Simulation summary

Q: What does HSE06 on r2SCAN geometries give for a Ga atom (bonded to 5 O; 3.38 Å from the defect) at interstitial H (charge -1; as H on metal; nearest metals Ga at 1.7 Å, In at 2.0 Å, In at 2.7 Å, Ga at 3.1 Å and Ga at 3.1 Å) in amorphous InGaZnO4 (cooled at 270 K/ps) (remark: such values missed their lab check; a learned potential made the glass; usually not the lowest form at this charge)?
A: The ⁷¹Ga QCC (C_Q) is 17.1 MHz.